gamma-MnP4, iron atom occupying a manganese lattice site (site 2 of 2), sublattice concentration 1/8 by WC (remark: doubtful: it includes the strain energy of another functional's geometry) => substitution energy 0.48 eV
BPt2Sr (space group P3_212, no. 153), gallium atom occupying a boron lattice site, sublattice concentration 1/9 by HSE06 => substitution energy -0.44 eV
AlPt3 (space group Pm-3m, no. 221), lead atom occupying an aluminum lattice site, sublattice concentration 1/8 by optB88-vdW => substitution energy 2.95 eV
Al5Au5Sr2 (space group Pmmm, no. 47), mercury atom occupying an aluminum lattice site (next to 3 Al and 5 Au), sublattice concentration 1/10 by r²SCAN-L (remark: doubtful: it includes the strain energy of another functional's geometry) => substitution energy 0.74 eV
AlAs3Ga2 (space group C2, no. 5), germanium atom occupying an arsenic lattice site (site 2 of 3), sublattice concentration 1/24 by WC (remark: doubtful: it includes the strain energy of another functional's geometry) => substitution energy 1.29 eV
GeN2OTi (space group Cc, no. 9), gallium atom occupying a germanium lattice site, sublattice concentration 1/6 by optPBE-vdW (remark: doubtful: it includes the strain energy of another functional's geometry) => substitution energy 1.10 eV
Ca2LaNbO6 (space group R3, no. 146), sulfur atom occupying an oxygen lattice site (next to 2 Ca, 1 La and 1 Nb), sublattice concentration 1/18 by PBEsol => substitution energy 2.96 eV
Au3BiCa2 (space group P6/mmm, no. 191), strontium atom occupying a calcium lattice site (next to 12 Au and 2 Ca), sublattice concentration 1/12 by PBEsol => substitution energy -0.09 eV
D03 Fe3Si, hafnium atom occupying an iron lattice site (next to 4 Fe and 4 Si), sublattice concentration 1/24 by r2SCAN => substitution energy 0.66 eV
LT-GePtTi, gadolinium atom occupying a titanium lattice site, sublattice concentration 1/8 by PET-OMat-S (machine-learned potential) => substitution energy 0.42 eV
AsIn6Sb5 (space group P1, no. 1), gallium atom occupying an indium lattice site (site 3 of 6), sublattice concentration 1/18 by HSE06 (remark: doubtful: it includes the strain energy of another functional's geometry) => substitution energy -0.07 eV
Ga5AlAs2Sb4 (space group Pmm2), Sn substituting for Sb (site 4 of 4), 1 in 8 by PBEsol (remark: doubtful) => substitution energy 0.67 eV
TaMn5Al4 (space group P4/mmm), Cu substituting for Mn (site 2 of 3), 1 in 20 by PBEsol => substitution energy 0.29 eV
CoNb3S6 (space group P6322), Sb substituting for Nb (site 1 of 2), 1 in 12 by r2SCAN (remark: doubtful: a missing or small moment may come from starting with too little spin, or none) => substitution energy 5.50 eV
zircon-type O4ScV, platinum atom occupying a scandium lattice site, sublattice concentration 1/6 by HSE06 => substitution energy 11.07 eV
BaPd5 (space group P6/mmm, no. 191), silver atom occupying a palladium lattice site (6-fold site), sublattice concentration 1/30 by HSE06 => substitution energy 0.04 eV
CoCuIn2 (space group P4/mmm), Au substituting for Cu, 1 in 8 by r2SCAN => substitution energy -0.20 eV
Pd9Sn2V (space group P4/mmm, no. 123), indium atom occupying a tin lattice site, sublattice concentration 1/4 by HSE06 (remark: doubtful) => substitution energy 0.14 eV
AsSbSnZn (space group I2_12_12_1, no. 24), aluminum atom occupying a tin lattice site, sublattice concentration 1/8 by r²SCAN+D3(BJ) => substitution energy -0.33 eV
AsAuSn (space group P3m1, no. 156), lead atom occupying a tin lattice site, sublattice concentration 1/9 by BEEF-vdW (remark: doubtful: it includes the strain energy of another functional's geometry) => substitution energy 0.26 eV
MoSe8Ta2W (space group P3m1, no. 156), iodine atom occupying a selenium lattice site (site 1 of 8), sublattice concentration 1/24 by optB88-vdW (remark: doubtful: it includes the strain energy of another functional's geometry) => substitution energy 0.20 eV
GaAl4AsSb4 (space group R3m), Si substituting for Sb (site 3 of 4), 1 in 28 by OFR2 (remark: doubtful: it includes the strain energy of another functional's geometry) => substitution energy 1.08 eV
PPd2Sn (space group Pnma, no. 62), arsenic atom occupying a phosphorus lattice site, sublattice concentration 1/8 by PBEsol => substitution energy 0.16 eV
Cd3Mg3S2Se4 (space group P3m1, no. 156), mercury atom occupying a cadmium lattice site (next to 3 S and 1 Se), sublattice concentration 1/12 by r²SCAN+rVV10 => substitution energy 1.16 eV